Calculated properties

According to PBE+D3(BJ), TaAlF5 in Immm, No. 71 has a longest Al bond length in the first coordination shell of 1.858 Å. According to r2SCAN, In2GaAlO6 in Cm, No. 8 (-1.2% biaxial strain parallel to (100)) has a longest Al bond length in the first coordination shell of 1.827 Å and a perpendicular strain ε⊥ along the (100) normal of 1.286 %. At the PBE level, InGaAlN3 in Cm, No. 8 (-1.2% strain applied along the [100] axis) shows a longest Al bond length in the first coordination shell of 1.954 Å and an average transverse strain of 0.333 %. According to PBE, In2AlN3 in Cmc21, No. 36 (+2% biaxial strain parallel to (001)) has a longest Al bond length in the first coordination shell of 2.002 Å and a perpendicular strain ε⊥ along the (001) normal of -1.358 %. At the LDA level, In2AlPAs2 in Cm (+0.8% uniaxial strain along [010]) shows a longest Al bond length in the first coordination shell of 2.464 Å and an average transverse strain of -0.226 %. According to r2SCAN, PtNi2Al3 in Fmm2, No. 42 (-1.2% strain applied along the [100] axis) has a longest Al bond length in the first coordination shell of 2.470 Å and an average transverse strain of 0.318 %. At the PBEsol level, PtNiCu2Al4 in Pmmm, No. 47 (-2% biaxial strain parallel to (001)) shows a longest Al bond length in the first coordination shell of 3.206 Å and a perpendicular strain ε⊥ along the (001) normal of 3.597 %. At the r2SCAN level, WMo2Al in Ama2 (+2.4% uniaxial strain along [001]) shows a longest Al bond length in the first coordination shell of 2.834 Å and an average transverse strain of -0.657 %. At the PBE level, RhCu2Al6 in C2/m, No. 12 (+2% strain applied along the [100] axis) shows a longest Al bond length in the first coordination shell of 3.068 Å and an average transverse strain of -0.567 %. According to PBEsol, InAl2As3 in C222, No. 21 (-0.8% strain applied along the [010] axis) has a longest Al bond length in the first coordination shell of 2.481 Å and an average transverse strain of 0.279 %. At the PBEsol level, Ga7AlP3As5 in Pm, No. 6 (-2% biaxial strain parallel to (001)) shows a longest Al bond length in the first coordination shell of 2.413 Å and a perpendicular strain ε⊥ along the (001) normal of 0.972 %. According to PBE, In4Ga3AlN8 in Pm (+2% biaxial strain in the (001) plane) has a longest Al bond length in the first coordination shell of 1.998 Å and a perpendicular strain ε⊥ along the (001) normal of -1.587 %.